Simulation summary

| Formula | Space group | System | Theory | Remark | Result | experimental value |
|---|---|---|---|---|---|---|
| ThCr2Si2-type SrCo2Si2 | - | - | DFT (PBEsol) | - | formation energy -0.6 eV/atom | - |
| Ca2 I5 Sb1 Se1 | C2/m, #12 | - | r2SCAN+rVV10 | - | volume 38 Å³/atom | - |
| Al(OH)F2 | Cmm2 | - | DFT (r2SCAN) | - | volume 11 Å³/atom | - |
| tetragonal aluminium sulphide | - | ISPIN = 1 | DFT (r2SCAN) | - | formation energy -1.2 eV/atom | Al2S3 (P61): formation enthalpy -172.9 kcal/mol (298 K, combustion microbomb calorimetry) |
| Cu1 Ni1 O2 | C2/m, #12 | - | DFT (r2SCAN) | - | volume 10 Å³/atom | - |
| Cr1 F7 Ti1 | Imma, #74 | - | r2SCAN+U | - | density 3.05 g/cm³; energy above competing phases 35 meV/atom | - |
| Cr2 Cs1 Fe1 O8 | C2/m, #12 | - | r2SCAN+U | - | magnetic moment 0.0 μB/atom | - |
| H1 Li1 O6 Ta2 | P1, #1 | - | r2SCAN+rVV10 | - | formation energy -2.7 eV/atom | - |
| Cu3 K2 O6 | C2/m, #12 | - | DFT (r2SCAN) | - | formation energy -0.9 eV/atom | - |
| Br5 Cs3 Fe1 | I4/mcm, #140 | - | r2SCAN+U | the magnetic order is undecided | largest atomic moment 3.55 μB; magnetisation 0.13 T; lead of parallel spins over the best other order 0.0 meV per magnetic atom | - |
| iodine bromide | Cmcm, #63 | - | rev-vdW-DF2 | - | volume 36 Å³/atom | - |
| MoRu2Zn | Fm-3m | - | DFT (r2SCAN) | - | magnetic moment 0.0 μB/atom | - |
| Laves phase CsBi2 | - | ISPIN = 1 | DFT (r2SCAN) | - | density 7.81 g/cm³; cohesive energy 2.10 eV/atom; states at Fermi level 0.442 per eV per atom | - |
| aluminum orthophosphate | C2, #5 | - | DFT (r2SCAN) | - | magnetic moment 0.0 μB/atom | - |
| Mn1 O6 Pb2 Si1 | R3, #146 | - | r2SCAN+U | - | formation energy -2.0 eV/atom | - |
| NiTeO3·H2O | Cc, #9 | - | r2SCAN+U | - | largest atomic moment 1.70 μB; magnetisation 0.00 T; lead of parallel spins over the best other order -10 meV per magnetic atom | - |
| SrPtAl4Si2 | P4/mmm | - | DFT (PBE) | - | magnetic moment 0.0 μB/atom | - |
| As3 Nb2 Ti2 | I213, #199 | - | DFT (r2SCAN) | the magnetic order is undecided | magnetic moment 0.2 μB/atom | - |
| In1 Na3 O8 P2 | C2/m, #12 | - | DFT (r2SCAN) | - | computed band gap 4.2 eV | - |
| Mn1 Na2 O3 | C2/m, #12 | - | r2SCAN+U | - | computed least direct gap 2.65 eV | - |
| BaZnBr4 | I41/a | - | r2SCAN+rVV10 | - | volume 32 Å³/atom | - |
| iodine trioxide | P-1, #2 | - | r2SCAN+D4 | - | volume 14 Å³/atom | - |
| Au1 K2 Li3 O4 | C2/m, #12 | - | DFT (r2SCAN) | - | formation energy -1.4 eV/atom | - |
| Ca3 Ir2 O12 Ti2 | Pm, #6 | - | r2SCAN+rVV10 | - | magnetic moment 0.0 μB/atom | - |
| Cs1 Cu2 Sc3 Te6 | C2/m, #12 | - | DFT (r2SCAN) | - | formation energy -1.2 eV/atom | - |
| B2 Ca1 O6 Si1 | P1, #1 | - | a learned potential, on a structure that the potential relaxed and DFT didn't | - | volume by a learned potential, on a structure that it relaxed and DFT didn't 9.74 Å³ per atom; formation energy by a learned potential, on a structure that it relaxed and DFT didn't -3.028 eV per atom; energy above rivals by a learned potential, on a structure that it relaxed and DFT didn't 88 meV per atom | - |
| Be11 Hf2 Ni6 | R-3m, #166 | - | DFT (r2SCAN) | - | formation energy -0.3 eV/atom | - |
| Ba3 Bi1 Li3 Pb2 | P-6m2, #187 | ISPIN = 1 | DFT (r2SCAN) | - | computed band gap 0.0 eV | - |
| iron trifluoride | R-3, #148 | - | hybrid DFT (HSE06) | - | narrowing of the HSE06 gap on aligning the spins 0.41 eV; HSE06 gap with parallel spins 4.79 eV | - |
| Au4 O4 Si1 | P42/nmc, #137 | - | DFT (r2SCAN) | - | computed least direct gap 0.97 eV | - |
| Ag1 F6 Li2 | P42/mnm, #136 | compare: mixture | RPBE | - | volume in RPBE 12.98 Å³ per atom; formation energy in RPBE -1.731 eV per atom; largest moment on an atom in RPBE 0.32 μB | - |
| Ba2 Br2 O4 Pd3 | I4/mmm, #139 | - | DFT (r2SCAN) | the magnetic order is undecided | largest atomic moment 0.07 μB; magnetisation 0.02 T; size of the spin polarisation at Fermi level 44 %; lead of parallel spins over the best other order 1 meV per magnetic atom | - |